Computed values

| Compound | Symmetry | Theory | Result |
|---|---|---|---|
| Ba2MgSe3 | Pnma, orthorhombic | the study of doping limits (r²SCAN+rVV10, against HSE06's band edges) | p-type Fermi level limit above Ev -0.20 eV; n-type dopability limit below the conduction-band minimum (CBM) -0.31 eV |
| NaMg2InTe4 | I-42m | the study of doping limits (r²SCAN+rVV10, against HSE06's band edges) | p-type Fermi level limit above Ev 1.10 eV; n-type dopability limit below the conduction-band minimum (CBM) 0.74 eV; min(n-type doping limit below CBM, p-type doping limit above VBM) 0.74 eV |
| Sb2TeSe2 | Pnma, orthorhombic | the study of doping limits (r²SCAN+rVV10, against HSE06's band edges) | p-type Fermi level limit above Ev -0.04 eV |
| La11Ni8Sb11 | C2, monoclinic | the study of doping limits (r²SCAN+rVV10, against HSE06's band edges) | p-type Fermi level limit above Ev -0.59 eV; n-type dopability limit below the conduction-band minimum (CBM) -0.80 eV |
| YBiO4 | P4/nbm, tetragonal | the study of doping limits (r²SCAN, against HSE06's band edges) | p-type Fermi level limit above Ev 1.22 eV; n-type dopability limit below the conduction-band minimum (CBM) -0.26 eV |
| CaIn2As2 | P63/mmc | the study of doping limits (r²SCAN, against HSE06's band edges) | p-type Fermi level limit above Ev -1.18 eV; n-type dopability limit below the conduction-band minimum (CBM) -0.26 eV |
| B2SeS | Cm, monoclinic | the study of doping limits (r²SCAN+rVV10, against HSE06's band edges) | p-type Fermi level limit above Ev -1.57 eV; n-type dopability limit below the conduction-band minimum (CBM) 0.22 eV |
| ZnGa2GeP4 | I-42m | the study of doping limits (r²SCAN, against HSE06's band edges) | p-type Fermi level limit above Ev 0.25 eV; n-type dopability limit below the conduction-band minimum (CBM) 0.67 eV; min(n-type doping limit below CBM, p-type doping limit above VBM) 0.25 eV |
| Al3BC3 | P-3c1, trigonal | the study of doping limits (r²SCAN, against HSE06's band edges) | p-type Fermi level limit above Ev 0.09 eV; n-type dopability limit below the conduction-band minimum (CBM) -0.21 eV |
| sodium bismuthate | R-3c, rhombohedral | the study of doping limits (r²SCAN, against HSE06's band edges) | p-type Fermi level limit above Ev 1.80 eV; n-type dopability limit below the conduction-band minimum (CBM) -1.32 eV |
| Ge2TeSe | P6_3mc, hexagonal | the study of doping limits (r²SCAN+rVV10, against HSE06's band edges) | p-type Fermi level limit above Ev -0.88 eV |
| monoclinic InGaO3 | C2/m, monoclinic | the study of doping limits (r²SCAN, against HSE06's band edges) | p-type Fermi level limit above Ev 0.82 eV; n-type dopability limit below the conduction-band minimum (CBM) -1.80 eV |
| Li2CdSiTe4 | I-4 | the study of doping limits (r²SCAN, against HSE06's band edges) | p-type Fermi level limit above Ev 0.67 eV; n-type dopability limit below the conduction-band minimum (CBM) 1.11 eV; min(n-type doping limit below CBM, p-type doping limit above VBM) 0.67 eV |
| bismuth sulfide | R-3m, rhombohedral | the study of doping limits (r²SCAN+rVV10, against HSE06's band edges) | p-type Fermi level limit above Ev 0.39 eV; n-type dopability limit below the conduction-band minimum (CBM) -0.25 eV |
| diindium pentatelluride | I4/m, tetragonal | the study of doping limits (r²SCAN+rVV10, against HSE06's band edges) | p-type Fermi level limit above Ev 0.36 eV; n-type dopability limit below the conduction-band minimum (CBM) 0.31 eV |
| Lu15BiO24 | R-3 | the study of doping limits (r²SCAN, against HSE06's band edges) | p-type Fermi level limit above Ev 0.59 eV; n-type dopability limit below the conduction-band minimum (CBM) 1.91 eV |